Simulation summary

With r2SCAN+rVV10, we obtain for TiMg4N4 (space group Cmcm, No. 63) a density ρ of 3.07 g/cm3, an energy relative to the most stable decomposition products of 134 meV per atom and a cohesive energy of 4.61 eV per atom.